First-principles data

Calculations on an ordered Mg0.8Zn0.2Cu(110) slab in #123 (6.5 Å thick film) with vdW-DF2 yield a work function of 3.80 eV.